With r²SCAN, we obtain for Ce_Si in ordered Ge0.25Si0.75 (space group P-4m2) (an ordered alloy, on the 2g site with 2 Si + 2 Ge neighbours at a mean 2.38 Å) (remark: this charge state isn't settled; may be far off, from a poor partition) a net atomic charge of Ce from Bader analysis, defect charge state 0 of 1.39 e.